Formula; Case; Functional; Remark; Result
low-density non-crystalline InGaZnO₄ (mass density 5.53 g/cm³); H on metal at an O vacancy holding two H (charge +2); HSE06 on r2SCAN geometries; "such values missed their lab check, which had only other elements; a learned potential made the glass; some sites include a lasting rearrangement of the glass"; "size of the quadrupole coupling C_Q of ²H (mean over 8 sites) 0.061 MHz; size of the quadrupole coupling C_Q of ²H (lowest of 8 sites) 0.031 MHz; size of the quadrupole coupling C_Q of ²H (highest of 8 sites) 0.079 MHz; scatter (1σ) of the size of the quadrupole coupling C_Q of ²H (over 8 sites) 0.016 MHz"
Al_Ni substitution at the CSL Σ7 (321)[1̄11] symmetric tilt boundary in NiAl (CsCl structure); Ni site at 2.1 Å from the GB plane, 1 antisite/0.92 nm²; DFT-r2SCAN; not checked against measurements; segregation energy from a substitutional site in bulk NiAl (negative if bound) -0.63 eV
amorphous SiO2 with 4.1 OH per nm²; "Ta atom (in a molecule with no bond to the surface; bonded to 5 N) of intact adsorbed Ta(NMe2)5, coverage 0.69 per nm²"; r2SCAN ΔSCF on r2SCAN+rVV10 geometries; "its lab check passed, but had no case like this; one small patch, and a learned potential made the glass; the surface is metastable, as it has a lower form; its calibration, in a metal, may not carry over; at best metastable, as a reacted form is lower; less sure for a transition metal in a compound"; core-level Ta 4f7/2 binding energy (from the vacuum level of the adsorbate-free surface, calibrated to one measured line) 29.46 eV
O-precovered Ru(0001) (0.25 ML, hcp sites, 2×2); "surface Ru atom (bonded to 9 Ru, and to Br of the adsorbate; 1.2 Å below the adsorbate-free surface's top heavy atom) beside intact adsorbed HBr, surface coverage 0.99 nm⁻²"; PBEsol ΔSCF on r2SCAN+rVV10 geometries; at best metastable, as a reacted form is lower; "core-level Ru 3d5/2 binding energy (from the Fermi level, calibrated to one measured line) 279.66 eV; core-level Ru 3d5/2 binding-energy shift (relative to the substrate's own line) -0.34 eV"
gaseous AlMe2(SiMe3); name: dimethyl(trimethylsilyl)aluminium; ωB97M-V without VV10//ωB97X-D3(BJ); not checked against measurements; mean static electronic polarizability 18.4 Å³
the reaction Ir(chd)* + O* → Ir* + cyclo[CH(O)CHCH2CH2CHCH]* on Ir(111); chd: 1,3-cyclohexadiene; RPBE//rev-vdW-DF2; "the saddle is only one stage's, and another may be higher; a much lower path may exist; DFT didn't follow the whole path"; activation barrier from the separately adsorbed reactants 3.03 eV
the gas-phase dissociative electron attachment e⁻ + SiMe2(OtBu) → SiMe(OtBu) + CH3⁻; -; r2SCAN-D4//ωB97X-D3(BJ); not checked against measurements; thermochemical threshold energy at 0 K 2.45 eV
the gas-phase reaction SiPh(NMe2)3 → Si(NMe2)3 + Ph; -; ωB97M-V//PBE0-D3(BJ); not checked against measurements; "bond dissociation enthalpy at 298 K 443.7 kJ/mol; Gibbs energy of reaction at 298 K and 1 bar 381 kJ/mol; Gibbs energy of reaction at 500 K and 1 bar 338 kJ/mol; Gibbs energy of reaction at 700 K and 1 bar 295 kJ/mol"
clean, distorted cubic TaN(100) surface; "surface N atom (bonded to 5 Ta, and to Si of the adsorbate; 0.4 Å below the adsorbate-free surface's top heavy atom) beside reacted SiH4 (split into SiH2 (on N and Ta) and 2 × H (on Ta)), surface coverage 0.65 nm⁻²"; r2SCAN ΔSCF on r2SCAN+rVV10 geometries; "its lab check passed, but had no case like this; the thin slab distorts; the surface is metastable, as it has a lower form; the slab is probably too thin, so it may be 0.4 eV off; other products may be lower"; "core-level N 1s binding energy (from the Fermi level, calibrated to one measured line) 397.94 eV; core-level N 1s binding-energy shift (relative to the substrate's own line) -0.49 eV; initial-state part of the N 1s shift (relative to the substrate's own line) -0.64 eV; final-state (screening) part of the N 1s shift (relative to the substrate's own line) 0.15 eV"
amorphous mixed oxide of indium, gallium and zinc in the atomic proportions 1:1:2; "In atom (neighbours O at 2.07, 2.09, 2.10 and 2.18 Å; nearest metal Zn at 3.00 Å; 2.02 Å from the defect) at an O vacancy (charge +1; the missing O was bonded to 1 In, 1 Ga and 1 Zn; nearest metals Ga at 1.6 Å, In at 2.0 Å, Zn at 2.4 Å, Zn at 3.2 Å and Zn at 3.3 Å)"; HSE06 on r2SCAN geometries; "not checked against measurements; a learned potential made the glass; this method's Ga and In couplings were 30 to 70% too small in two measured radicals; the isotropic part lacks core polarization; this form is never the stable one in HSE06"; "isotropic ¹¹⁵In hyperfine coupling 684 MHz; principal ¹¹⁵In hyperfine value (smallest in size) 651 MHz; principal ¹¹⁵In hyperfine value (middle in size) 656 MHz; principal ¹¹⁵In hyperfine value (largest in size) 745 MHz"
polar orthorhombic (Pca21) Hf₀.₅Zr₀.₅O₂ with Be on 9.38% of the cation sites and compensating vacancies on 4.69% of the O sites; fully relaxed Zr₁₅Hf₁₄Be₃O₆₁ supercell, one special quasi-random structure; DFT-HSE06; not checked against measurements; mean optical permittivity 4.34
the reaction Hhfac* → hfac* + H* on Cu(111); Hhfac: hexafluoroacetylacetone (enol), hfac: hexafluoroacetylacetonate; r2SCAN+rVV10//rev-vdW-DF2; the same calculation in rev-vdW-DF2 missed its lab check; "activation barrier from the adsorbed reactant 0.63 eV; energy of the transition state relative to the gas-phase reactant -0.04 eV"